DFT results

Crystal  Space group  Theory  Remark  Calculated E_gap [eV]
tetragonal Li2BaHfS4  No. 121  HSE06 hybrid DFT  -  3.87
trigonal LaYCu2GeSi  No. 156  HSE06 hybrid DFT  -  0.00
trigonal NaPuVBr6  No. 163  HSE06 hybrid DFT  -  2.71
monoclinic Ce4N2Te2Se  No. 12  HSE06 hybrid DFT  -  0.72
rhombohedral SrLa4Y3Te8  No. 166  r²SCAN+rVV10  -  0.00
monoclinic Mn2TaSe6  No. 12  HSE06 hybrid DFT  -  0.00
La5MnOs3O16  P-1  HSE06 hybrid DFT  -  1.78
monoclinic Rb6AuBr5  No. 12  HSE06 hybrid DFT  -  4.50
rhombohedral HoZnPO  No. 166  r2SCAN meta-GGA  4f levels left out  1.46
orthorhombic CoIrO4  No. 65  HSE06 hybrid DFT  -  0.64
Al2CrCl8  Pca21  HSE06 hybrid DFT  -  3.49
trigonal K3DyV2O8  No. 164  HSE06 hybrid DFT  4f levels left out  4.98